Simulation summary

amorphous InGaZnO4, O atom (of a hydroxyl; neighbours Ga at 1.88 Å (which has 4 O), Zn at 2.27 Å (5 O); H at 0.983 Å; 0.98 Å from the defect) at interstitial H (charge -1; as a hydroxyl; nearest metals Zn at 2.2 Å, Ga at 2.4 Å, Ga at 2.6 Å, In at 2.7 Å and Ga at 3.1 Å) by r2SCAN (remark: not checked against measurements; a learned potential made the glass; the structure isn't a minimum in HSE06; metals trap two of the electrons, and in HSE06 such forms are almost never as stable as charge +1; includes a lasting rearrangement of the glass; without the cell's charged background, about 0.2 eV higher per unit of positive charge; with the core hole its sign may differ) => O 1s binding energy shift without final-state effects, relative to the O average in the defect-free film 0.73 eV, O 1s BE shift (initial state only, same atom, defective minus pristine) 0.88 eV